{"compound": "ZrCl4 adsorbed on θ-TaN(0001), with a full layer of NH in the places of the next N", "system": "coverage 1.12 per nm², intact", "method": "vdW-DF2", "remark": "an idealized termination", "min. d(Zr–N), adsorbate Zr to surface N [angstrom]": 2.41}
{"compound": "ZrCl4 adsorbed on GaN(0001), with NH2 on three in four of the top Ga atoms and NH3 on the rest", "system": "coverage 0.95 per nm², intact", "method": "r²SCAN+rVV10", "remark": "the slab has an unscreened polarization field", "min. d(Zr–N), adsorbate Zr to surface N [angstrom]": 2.32, "length of the shortest N-H···Cl H-bond, measured from the surface H atom to the acceptor [angstrom]": 2.21, "largest change in Zr-Cl bond length on adsorption [angstrom]": 0.202}